1. Sc4Pd4SnPb (P4/m): DFT-r2SCAN ΔHf -0.87 eV atom⁻¹
2. WMoS2Se2 (C2/m): SevenNet-l3i5+D3(BJ) (machine-learned potential) ΔHf -0.80 eV atom⁻¹
3. CaGe4O9 (C2): PBEsol+D3(BJ) (remark: doubtful: it includes the strain energy of another functional's geometry) ΔHf -1.92 eV atom⁻¹
4. TaMnNi6 (P4/mmm): r2SCAN+rVV10 (remark: doubtful: it includes the strain energy of another functional's geometry) ΔHf -0.27 eV atom⁻¹
5. BaPtZn3 (Cmc21): r2SCAN+SOC (remark: doubtful: it includes the strain energy of another functional's geometry) ΔHf -0.43 eV atom⁻¹
6. TaMnRh6 (P4/mmm): MACE-MPA-0 (machine-learned potential) ΔHf -0.37 eV atom⁻¹
7. Al4PAs2Sb (I-42m): r2SCAN+rVV10 (remark: doubtful: it includes the strain energy of another functional's geometry) ΔHf -0.52 eV atom⁻¹
8. FeCo3 (I4/mmm): DFT-r2SCAN ΔHf -0.03 eV atom⁻¹
9. PtTeSe4 (C2/m), 2D sheet, layer count 1: rVV10 ΔHf 0.00 eV atom⁻¹
10. RbPt2S3 (R-3m): DFT-HSE06 ΔHf -0.84 eV atom⁻¹
11. Ca4Sn2N (I41/amd): TM (remark: doubtful: it includes the strain energy of another functional's geometry) ΔHf -0.80 eV atom⁻¹
12. Ba2Ir2S3O (Pm): mBEEF (remark: doubtful: it includes the strain energy of another functional's geometry) ΔHf -1.24 eV atom⁻¹